Computed values

ScCuAg4 (R3m) by PET-MAD-S 1.6 (machine-learned potential) => ΔHf -0.1 eV atom⁻¹
Hf3Pd2NiGaAl2 (Amm2) by HSE06 (remark: doubtful: it includes the strain energy of another functional's geometry) => ΔHf -0.8 eV atom⁻¹
Sb2ScAlO6 (R3m) by HSE06 => ΔHf -2.3 eV atom⁻¹
Ag2SiTe3 (P21/c) by PET-OMAD-S (machine-learned potential) => ΔHf 0.0 eV atom⁻¹
YAgS2 (P212121) by LDA (remark: doubtful: it includes the strain energy of another functional's geometry) => ΔHf -1.4 eV atom⁻¹
Ti4NbW3Cu4 (I4mm) by PET-OMat-S (machine-learned potential) => ΔHf -0.1 eV atom⁻¹
Ru4Ni (Immm) by r²SCAN+rVV10 => ΔHf 0.1 eV atom⁻¹
TiSnPt2Se8 (Cm) by r2SCAN (remark: doubtful: it includes the strain energy of another functional's geometry) => ΔHf -0.6 eV atom⁻¹
LiTlSSe (I212121) by MACE-MPA-0 (machine-learned potential) => ΔHf -0.6 eV atom⁻¹
ordered Ta2.5Nb0.5Cd2 (Cmmm) by PBEsol => ΔHf 0.2 eV atom⁻¹
Ca4CuNi3Si8 (C2/m) by PBEsol => ΔHf -0.6 eV atom⁻¹
Ru4FeGa5 (P4/mmm) by PET-OMat-S (machine-learned potential) => ΔHf -0.2 eV atom⁻¹
BaMnRhP2 (I-4m2) by MACE-MPA-0 (machine-learned potential) => ΔHf -0.9 eV atom⁻¹
Hf6InN (R-3) by r²SCAN+SOC (remark: doubtful: it includes the strain energy of another functional's geometry) => ΔHf -0.6 eV atom⁻¹
Y12SiGeTe6Se4 (C2/m) by r²SCAN+SOC (remark: doubtful: it includes the strain energy of another functional's geometry) => ΔHf -1.7 eV atom⁻¹
Sr4Cu4Bi3Sb (Imm2) by r2SCAN => ΔHf -0.7 eV atom⁻¹
Pd6Ge2Sb (P-62m) by r2SCAN => ΔHf -0.5 eV atom⁻¹
BaSr3S2H4 (Cm) by r2SCAN => ΔHf -1.3 eV atom⁻¹
Sr2RuRhSi2 (P-4m2) by HSE06 (remark: doubtful: it relaxed to a cell whose proportions differ from the given one's by over 8%) => ΔHf -0.8 eV atom⁻¹
ordered Sc2Te0.75Se0.25 (Amm2) by PET-OMat-S (machine-learned potential) => ΔHf -0.8 eV atom⁻¹
D022 WNi3 by HSE06 (remark: doubtful: it includes the strain energy of another functional's geometry) => ΔHf 0.1 eV atom⁻¹
Mg4AgGa5 (P4/mmm) by r²SCAN-L (remark: doubtful: it includes the strain energy of another functional's geometry) => ΔHf -0.1 eV atom⁻¹
PtCoNiCuRu4 (I4mm) by r2SCAN (remark: doubtful) => ΔHf 0.2 eV atom⁻¹
Tl3AsSe3 (R3m) by PET-OMAD-S (machine-learned potential) => ΔHf -0.3 eV atom⁻¹
ThOHCl (R-3m), sheet, 1 layer by MACE-MPA-0+D3(BJ) (machine-learned potential) => ΔHf -2.5 eV atom⁻¹
FrCsTeCl6 (F-43m) by HSE06 => ΔHf -1.3 eV atom⁻¹
Rb2ZrBr6 (Fm-3m) by HSE06 => ΔHf -1.8 eV atom⁻¹
Pb3Sn2SeTe4 (Imm2) by PBEsol => ΔHf -0.4 eV atom⁻¹
corundum-type In2O3 (R-3c) by LDA (remark: doubtful: it includes the strain energy of another functional's geometry) => ΔHf -1.9 eV atom⁻¹ [expt.: formation enthalpy = -925.92 kJ/mol (α, 298 K)]
Ge13Si (R3) by rSCAN (remark: doubtful: it includes the strain energy of another functional's geometry) => ΔHf 0.0 eV atom⁻¹
Ti2Ta2Ru3Cu (R3m) by r2SCAN => ΔHf -0.4 eV atom⁻¹
RhSbS3 (P21/m) by LDA => ΔHf -0.5 eV atom⁻¹